crystal	symmetry	method	shear modulus [GPa]	Young's modulus [GPa]
CuAu-ordered In₀.₅Ga₀.₅Sb	P4̄m2, no. 115	r2SCAN+rVV10	27	69
Zr₈TiNb₇C₁₆	P1̄, no. 2	r2SCAN	197	474
Ag₂MgO₄	I4₁/amd, no. 141	r2SCAN+U+rVV10	28	76
Ga2BiP	P-4m2	r2SCAN+rVV10	35	89